Computed values

At the r2SCAN meta-GGA level, TiAsTe (Immm) shows a mass per unit volume of 6.83 g/cm3, a decomposition energy (negative if stable) of 14 meV atom⁻¹, an E$_{coh}$ of 4.03 eV atom⁻¹ and a density of states at the Fermi level of 0.12 per eV per atom.
At the r²SCAN+U level, Ca$_2$GeV$_2$O$_8$ (C2/m) shows a mass per unit volume of 4.13 g/cm3 and a decomposition energy (negative if stable) of 48 meV atom⁻¹.
According to r2SCAN meta-GGA, VRb$_2$F$_4$ (I4/mmm) has a mass per unit volume of 4.14 g/cm3 and an E$_{coh}$ of 4.43 eV atom⁻¹.
According to r2SCAN meta-GGA, chalcopyrite copper aluminum ditelluride has a mass per unit volume of 5.24 g/cm3, a decomposition energy (negative if stable) of -35 meV atom⁻¹ and an E$_{coh}$ of 3.43 eV atom⁻¹. In experiments on it, the density is 5.5 g/cm³ (chalcopyrite).
At the HSE06 hybrid DFT level, InGaTe (P3m1) shows a mass per unit volume of 6.16 g/cm3 and a decomposition energy (negative if stable) of 131 meV atom⁻¹.
At the r2SCAN meta-GGA level, barium metasilicate (R-3m) shows a mass per unit volume of 5.98 g/cm3, a decomposition energy (negative if stable) of 256 meV atom⁻¹ and an E$_{coh}$ of 6.03 eV atom⁻¹. Experimentally, BaSiO3 (orthorhombic, P212121) has a density of 4.399 g/cm³ (298 K).
At the r2SCAN meta-GGA level, MoLuO$_4$ (C2/c) shows a mass per unit volume of 7.87 g/cm3, a decomposition energy (negative if stable) of 11 meV atom⁻¹ and an E$_{coh}$ of 6.41 eV atom⁻¹.
At the rev-vdW-DF2 level, InZnCl$_3$ (P1) shows a mass per unit volume of 3.47 g/cm3 and a decomposition energy (negative if stable) of 6 meV atom⁻¹.
At the r2SCAN meta-GGA level, Cr (Im-3m) (no spin) shows a mass per unit volume of 7.63 g/cm3, an E$_{coh}$ of 3.23 eV atom⁻¹ and a density of states at the Fermi level of 0.585 per eV per atom. Experimentally, Cr (Im-3m) has a cohesive energy of 4.12 eV per atom (sublimation energy). Experimentally, Cr (bcc, Im-3m) has a density of 7.16 g/cm³.
At the r2SCAN meta-GGA level, Sc$_2$Si$_3$ (Fdd2) shows a mass per unit volume of 3.51 g/cm3, a decomposition energy (negative if stable) of 89 meV atom⁻¹, an E$_{coh}$ of 5.01 eV atom⁻¹ and a density of states at the Fermi level of 0.33 per eV per atom.
At the r2SCAN meta-GGA level, ReTa$_2$ (I4/mmm) shows a mass per unit volume of 18.11 g/cm3, a decomposition energy (negative if stable) of -15 meV atom⁻¹, an E$_{coh}$ of 8.23 eV atom⁻¹ and a density of states at the Fermi level of 0.34 per eV per atom.
At the r²SCAN+rVV10 level, ordered CdSe$_{0.8}$S$_{0.2}$ (Imm2) shows a mass per unit volume of 5.46 g/cm3, a decomposition energy (negative if stable) of 3 meV atom⁻¹ and an E$_{coh}$ of 2.79 eV atom⁻¹.